DFT results

According to r²SCAN ΔSCF on r²SCAN+rVV10 geometries, a Cl atom (bonded to Ta) of intact adsorbed TaCl5 on clean RuAl(110) (coverage 1.00 per nm²) (remark: not checked against measurements; at best metastable, as a reacted form is lower) has an initial-state part of the Cl 2p3/2 shift (relative to Cl bonded to Ta in gaseous TaCl5, a mean over 5 such atoms, after adding the adsorbate-free surface's work function) of -1.62 eV.